Simulation summary

[DFT-r2SCAN] YInS3 (R-3): enthalpy of formation = -1.54 eV per atom
[DFT-r2SCAN] PtAuGa4 (P4/mmm): enthalpy of formation = -0.44 eV per atom
[DFT-r2SCAN] Ba2SrZn2 (Cmmm): enthalpy of formation = -0.12 eV per atom
[DFT-r2SCAN] Zr3Bi (P2_1/m): enthalpy of formation = -0.27 eV per atom